{"compound": "As in place of one Co atom in the top plane of the ferromagnetic Co(0001) surface", "method": "rev-vdW-DF2", "remark": "this method missed its lab check on pure metals", "formation energy of substitutional As on the Co site relative to AsH₃(g) − 3/2 H₂(g) and ferromagnetic Co(s) [eV]": -2.25, "E_seg (vs. equivalent site 4.0 Å deep, negative when this site is preferred) [eV]": -1.46}
{"compound": "Si in place of one Mo atom 1.2 Å below the Si-terminated hexagonal MoSi2(10-11) surface", "system": "Si relaxes off the site", "method": "BEEF-vdW on rescaled rev-vdW-DF2 geometries", "remark": "the same calculation in rev-vdW-DF2 missed its lab check on pure metals", "substitution energy E_sub (Si on the Mo site, elemental solid reference states) [eV]": 2.37, "E_seg (vs. equivalent site 4.6 Å deep, negative when this site is preferred) [eV]": -1.88}
{"compound": "Cu in place of one Rh atom 0.7 Å below the stepped Rh(211) surface", "method": "RPBE on rescaled rev-vdW-DF2 geometries", "remark": "the same calculation in rev-vdW-DF2 missed its lab check on pure metals", "substitution energy E_sub (Cu on the Rh site, elemental solid reference states) [eV]": -0.07, "E_seg (vs. equivalent site 4.5 Å deep, negative when this site is preferred) [eV]": -0.44}
{"compound": "substitutional Al on the Ni site in amorphous Ni₅₀Zr₅₀", "system": "mean over sites", "method": "PBEsol on r2SCAN geometries", "remark": "not checked against measurements; a learned potential made the glass; only 2 sites gave a value", "E_f of the substitutional defect relative to bulk Al and bulk Ni [eV]": 0.49}
{"compound": "Br in place of one Ir atom 4.4 Å below the Ir(111) surface", "method": "r2SCAN+rVV10 on rescaled rev-vdW-DF2 geometries", "remark": "the same calculation in rev-vdW-DF2 missed its lab check on pure metals", "incorporation energy of Br in place of Ir (Br supplied by gaseous HBr minus ½ H₂, displaced atom going to crystalline Ir) [eV]": 5.23}
{"compound": "single Hf-for-Al substitution in the terminating Al plane of Al₃Ta(110)", "method": "BEEF-vdW on rescaled rev-vdW-DF2 geometries", "remark": "the same calculation in rev-vdW-DF2 missed its lab check on pure metals", "substitution energy E_sub (Hf on the Al site, elemental solid reference states) [eV]": 1.31, "E_seg (vs. equivalent site 5.3 Å deep, negative when this site is preferred) [eV]": 0.03}
{"compound": "Pt in place of one Rh atom 0.5 Å below the Si-terminated MnP-type RhSi(011) surface", "system": "axes b < a < c", "method": "r2SCAN+rVV10 on rescaled rev-vdW-DF2 geometries", "remark": "the same calculation in rev-vdW-DF2 missed its lab check on pure metals", "substitution energy E_sub (Pt on the Rh site, elemental solid reference states) [eV]": -0.10, "E_seg (vs. equivalent site 3.3 Å deep, negative when this site is preferred) [eV]": -0.21}
{"compound": "Br-doped Cu(111) (one substitutional dopant, site 4.1 Å below the surface)", "method": "BEEF-vdW on rescaled rev-vdW-DF2 geometries", "remark": "the same calculation in rev-vdW-DF2 missed its lab check on pure metals", "incorporation energy of Br in place of Cu (Br supplied by gaseous HBr minus ½ H₂, displaced atom going to crystalline Cu) [eV]": 2.29}